## amorphous ternary oxide containing indium and gallium in a mole ratio of 1 to 5, H atom (neighbours Ga at 1.89 Å (which has 5 O), In at 1.94 Å (6 O); nearest O at 2.46 and 2.59 Å) at interstitial H (charge -1; as H on metal; nearest metals Ga at 1.9 Å, In at 1.9 Å, Ga at 3.0 Å, Ga at 3.2 Å and Ga at 3.5 Å)
HSE06 on r2SCAN geometries results
remark: such values missed their lab check, which had only other elements; a learned potential made the glass; usually not the lowest form at this charge
²H quadrupole coupling C_Q (eQV_zz/h): 0.040 MHz
quadrupolar asymmetry: 0.41

## In-Ga-Zn oxide (amorphous, 1:4:1 metal atomic ratio), H atom (neighbours In at 1.77 Å (which has 4 O); nearest O at 2.40 and 2.43 Å; H at 2.25 Å) at an O vacancy holding two H (charge 0; as two H on metals; the missing O was bonded to 1 In, 1 Ga and 1 Zn; nearest metals Ga at 1.7 Å, Zn at 2.1 Å, In at 2.3 Å, Ga at 3.3 Å and Ga at 3.7 Å)
LAK on r2SCAN geometries results
remark: such values missed their lab check, which had only other elements; a learned potential made the glass
²H quadrupole coupling C_Q (eQV_zz/h): 0.054 MHz
quadrupolar asymmetry: 0.19

## In-Ga-Zn oxide (amorphous, 3:2:1 metal atomic ratio), H atom (neighbours In at 1.98 Å (which has 4 O), In at 2.01 Å (5 O); nearest O at 2.68 and 2.70 Å) at an O vacancy holding one H (charge +1; as H on metal; the missing O was bonded to 2 In, 1 Ga and 1 Zn; nearest metals In at 2.0 Å, In at 2.1 Å, Ga at 2.7 Å, Zn at 2.9 Å and Zn at 3.0 Å)
HSE06 on r2SCAN geometries results
remark: such values missed their lab check, which had only other elements; a learned potential made the glass
²H quadrupole coupling C_Q (eQV_zz/h): 0.040 MHz
quadrupolar asymmetry: 0.32

## amorphous Ga-Zn oxide (Ga:Zn = 2:1), H atom (neighbours Ga at 1.60 Å (which has 3 O); nearest O at 2.49 and 2.57 Å) at an O vacancy holding one H (charge +1; as H on metal; the missing O was bonded to 2 Ga and 2 Zn; nearest metals Ga at 1.7 Å, Ga at 2.2 Å, Zn at 2.5 Å, Zn at 2.5 Å and Zn at 2.9 Å)
r²SCAN results
remark: such values missed their lab check, which had only other elements; a learned potential made the glass
²H quadrupole coupling C_Q (eQV_zz/h): 0.063 MHz
quadrupolar asymmetry: 0.13

## In-Ga-Zn oxide (amorphous, 10:1:1 metal atomic ratio), H atom (neighbours In at 1.87 Å (which has 5 O), In at 2.20 Å (5 O); nearest O at 2.52 and 2.65 Å) at interstitial H (charge -1; as H on metal; nearest metals In at 1.9 Å, In at 2.2 Å, Ga at 2.9 Å, Zn at 2.9 Å and In at 3.1 Å)
HSE06 on r2SCAN geometries results
remark: such values missed their lab check, which had only other elements; a learned potential made the glass; usually not the lowest form at this charge
²H quadrupole coupling C_Q (eQV_zz/h): 0.031 MHz
quadrupolar asymmetry: 0.78

## amorphous ternary oxide containing indium and gallium in a mole ratio of 3 to 1, H atom (of a hydroxyl; nearest O at 0.990 and 1.70 Å; its O has In at 2.08 Å (which has 5 O), In at 2.24 Å (6 O)) at interstitial H (charge -1; as a hydroxyl; nearest metals In at 2.6 Å, In at 2.6 Å, In at 3.0 Å, In at 3.0 Å and Ga at 3.2 Å)
HSE06 on r2SCAN geometries results
remark: such values missed their lab check, which had only other elements; a learned potential made the glass; it may ionize in a larger cell; metals trap two of the electrons, and in HSE06 such forms are almost never as stable as charge +1; includes a lasting rearrangement of the glass
²H quadrupole coupling C_Q (eQV_zz/h): 0.217 MHz
quadrupolar asymmetry: 0.13

## amorphous ternary oxide containing indium and gallium in a mole ratio of 2 to 1, H atom (neighbours Ga at 1.66 Å (which has 3 O), In at 2.03 Å (5 O); nearest O at 2.50 and 2.59 Å) at an O vacancy holding one H (charge +1; as H on metal; the missing O was bonded to 2 In and 1 Ga; nearest metals Ga at 1.9 Å, In at 2.1 Å, In at 2.4 Å, Ga at 3.0 Å and In at 3.1 Å)
r²SCAN results
remark: such values missed their lab check, which had only other elements; a learned potential made the glass
²H quadrupole coupling C_Q (eQV_zz/h): 0.055 MHz
quadrupolar asymmetry: 0.46

## In-Ga-Zn oxide (amorphous, 2:1:2 metal atomic ratio), H atom (neighbours Zn at 1.58 Å (which has 4 O); nearest O at 2.61 and 2.72 Å; H at 1.68 Å) at two interstitial H from a split H2 (charge 0; as one H on metal and a hydroxyl; the metals nearest to either H are Zn at 1.6 Å, In at 2.7 Å, In at 2.8 Å, Zn at 2.8 Å and In at 3.1 Å)
HSE06 on r2SCAN geometries results
remark: such values missed their lab check, which had only other elements; a learned potential made the glass
²H quadrupole coupling C_Q (eQV_zz/h): 0.069 MHz
quadrupolar asymmetry: 0.03

## In-Ga-Zn oxide (amorphous, 1:3:6 metal atomic ratio), H atom (of a hydroxyl; nearest O at 1.005 and 1.71 Å; its O has Ga at 1.92 Å (which has 4 O), Zn at 2.05 Å (4 O), Zn at 2.16 Å (4 O)) at an O vacancy holding two H (charge +2; as one H on metal and a hydroxyl; the missing O was bonded to 4 Zn; nearest metals Zn at 1.8 Å, Zn at 2.1 Å, Zn at 2.7 Å, Zn at 2.9 Å and Ga at 3.5 Å)
LAK on r2SCAN geometries results
remark: such values missed their lab check, which had only other elements; a learned potential made the glass
²H quadrupole coupling C_Q (eQV_zz/h): 0.181 MHz
quadrupolar asymmetry: 0.01

## InGaZnO4 (amorphous, low density, 5.24 g/cm³), H atom (neighbours Ga at 1.64 Å (which has 4 O), Zn at 1.82 Å (3 O); nearest O at 2.73 and 2.80 Å) at an O vacancy holding two H (charge 0; as two H on metals; the missing O was bonded to 1 In, 1 Ga and 1 Zn; nearest metals Ga at 1.7 Å, Zn at 2.0 Å, In at 2.6 Å, Zn at 3.0 Å and In at 3.6 Å)
r²SCAN results
remark: such values missed their lab check, which had only other elements; a learned potential made the glass; includes a lasting rearrangement of the glass
²H quadrupole coupling C_Q (eQV_zz/h): 0.070 MHz
quadrupolar asymmetry: 0.24

## amorphous In-Ga-Zn oxide (In:Ga:Zn = 1:2:1), H atom (neighbours Ga at 1.60 Å (which has 3 O), Zn at 1.66 Å (3 O); nearest O at 2.47 and 2.75 Å; H at 2.23 Å) at an O vacancy holding two H (charge 0; as two H on metals; the missing O was bonded to 2 Ga and 1 Zn; nearest metals Zn at 1.7 Å, Ga at 1.9 Å, Ga at 2.1 Å, Ga at 3.1 Å and Zn at 3.3 Å)
HSE06 on r2SCAN geometries results
remark: such values missed their lab check, which had only other elements; a learned potential made the glass
²H quadrupole coupling C_Q (eQV_zz/h): 0.102 MHz
quadrupolar asymmetry: 0.18

## amorphous ternary oxide containing gallium and zinc in a mole ratio of 1 to 1, H atom (neighbours Zn at 1.58 Å (which has 3 O), Zn at 1.78 Å (4 O); nearest O at 2.64 and 2.94 Å) at an O vacancy holding one H (charge +1; as H on metal; the missing O was bonded to 1 Ga and 2 Zn; nearest metals Zn at 1.6 Å, Zn at 1.9 Å, Ga at 2.8 Å, Ga at 3.2 Å and Ga at 3.4 Å)
r²SCAN results
remark: such values missed their lab check, which had only other elements; a learned potential made the glass; includes a lasting rearrangement of the glass
²H quadrupole coupling C_Q (eQV_zz/h): 0.060 MHz
quadrupolar asymmetry: 0.53

## amorphous ternary oxide containing indium and gallium in a mole ratio of 1 to 1, H atom (neighbours Ga at 1.69 Å (which has 4 O), In at 2.03 Å (4 O); nearest O at 2.53 and 2.54 Å) at an O vacancy with one H 4.3 Å away (charge -1; as H on metal; the missing O was bonded to 1 In and 2 Ga; the metals nearest to the vacant site are Ga at 1.6 Å, Ga at 1.7 Å, In at 1.8 Å, Ga at 2.7 Å and Ga at 4.2 Å)
r²SCAN results
remark: such values missed their lab check, which had only other elements; a learned potential made the glass; metals trap two of the electrons, and in HSE06 such forms are almost never as stable as charge +1
²H quadrupole coupling C_Q (eQV_zz/h): 0.073 MHz
quadrupolar asymmetry: 0.07

## amorphous ternary oxide containing gallium and zinc in a mole ratio of 1 to 5, H atom (of a hydroxyl; nearest O at 0.975 and 2.21 Å; its O has Zn at 2.02 Å (which has 4 O), Zn at 2.06 Å (5 O), Zn at 2.06 Å (4 O)) at interstitial H (charge +1; as a hydroxyl; nearest metals Zn at 2.4 Å, Zn at 2.4 Å, Zn at 2.5 Å, Zn at 2.6 Å and Zn at 2.8 Å)
r²SCAN results
remark: such values missed their lab check, which had only other elements; a learned potential made the glass; includes a lasting rearrangement of the glass
²H quadrupole coupling C_Q (eQV_zz/h): 0.272 MHz
quadrupolar asymmetry: 0.02

## In-Ga-Zn oxide (amorphous, 3:1:1 metal atomic ratio), H atom (neighbours Zn at 1.70 Å (which has 4 O), In at 1.85 Å (5 O); nearest O at 2.36 and 2.43 Å) at an O vacancy with one H 2.9 Å away (charge -1; as H on metal; the missing O was bonded to 2 In, 1 Ga and 1 Zn; the metals nearest to the vacant site are In at 1.4 Å, Ga at 1.7 Å, In at 2.5 Å, Zn at 2.5 Å and In at 3.6 Å)
HSE06 on r2SCAN geometries results
remark: such values missed their lab check, which had only other elements; a learned potential made the glass; metals trap two of the electrons, and in HSE06 such forms are almost never as stable as charge +1
²H quadrupole coupling C_Q (eQV_zz/h): 0.084 MHz
quadrupolar asymmetry: 0.02

## amorphous ternary oxide containing indium and zinc in a mole ratio of 1 to 1, H atom (neighbours Zn at 1.68 Å (which has 3 O), In at 2.08 Å (5 O); nearest O at 2.74 and 2.76 Å) at an O vacancy holding one H (charge +1; as H on metal; the missing O was bonded to 2 In and 2 Zn; nearest metals Zn at 1.9 Å, In at 2.1 Å, Zn at 2.6 Å, In at 3.0 Å and In at 3.6 Å)
LAK on r2SCAN geometries results
remark: such values missed their lab check, which had only other elements; a learned potential made the glass
²H quadrupole coupling C_Q (eQV_zz/h): 0.046 MHz
quadrupolar asymmetry: 0.37